Computed values

Compound; System; Functional; Remark; Result
SiH2Cl2 adsorbate on the (110) face of fluorinated rutile GeO2, 5.6 terminal F/nm² and 5.6 bridging F/nm²; undissociated, 0.93 molecules/nm²; ωB97M-V//r2SCAN+rVV10; "not checked against measurements; depends on the slab's thickness; at best metastable, as a reacted form is lower in r2SCAN+rVV10"; binding energy to the surface (negative if bound) -0.38 eV
monoclinic HfO2; sulfur incorporated on the oxygen sublattice adjacent to tin incorporated on the hafnium sublattice, energetically preferred configuration in each charge state; r2SCAN; "its two charges lie on unlike sites or axes; not checked against measurements"; "(0/+2) CTL above the VBM 1.02 eV; rate of change with pressure of ET − EV for the (+2/0) level 5 meV/GPa; ∂(E_CBM − ε(+2/0))/∂P 0 meV/GPa"